DFT results

| crystal | space group | functional | remark | highest phonon wavenumber at q = 0 (without LO–TO splitting) [cm^-1] |
|---|---|---|---|---|
| trigonal In2Al6As7Bi | P3m1, No. 156 | PET-OMat-S (machine-learned potential) | without LO-TO splitting | 359 |